Computed values

At the DFT (r2SCAN) level, the (023) facet of Zr3AlGe2Si3 [#63] shows a vacuum work function of 4.5 eV.

According to RPBE, the (11-1) facet of Pr2Co2Al [#15] has an adsorption energy of intact N2 (RPBE) of -1.11 eV.

According to hybrid DFT (HSE06), GeSbSe [#12] has a calculated band-gap energy of 0.5 eV.

According to RPA, on RPBE's structures, the (111) surface of LiPtZn2 [Fm-3m] (sites: 1) (remark: relaxed again to a volume 8% larger than its try's) has an adsorption energy ΔE_ads of H at the random-phase approximation (RPA) level of -0.21 eV.

According to G0W0 from r2SCAN (with r2SCAN's spin-orbit coupling added), Zn4Al2SbAsSe4 [#5] has a minimum vertical band gap from one-shot GW with spin-orbit coupling of 1.98 eV and a calculated difference between the direct and fundamental band gaps (G0W0+SOC) of 0.00 eV.

At the hybrid DFT (HSE06) level, Sc2Hf2O7 [#20] shows a volume per atom of 12 A^3/atom.

At the DFT (r2SCAN) level, NaLiZnB2O5 [#2] shows a volume per atom of 11 A^3/atom.

According to r2SCAN+rVV10, the (20-25) facet of Sb(N3)3 [#148] has a γ_surf of 0.2 J m⁻².